Computed values

crystal & symmetry & theory & Debye temperature from elastic constants [K] \\
\hline
CaTlInPbBr6 & R3, No. 146 & r²SCAN & 109.9 \\
Cu2HPS4 & P1, No. 1 & GGA-PBEsol & 367.9 \\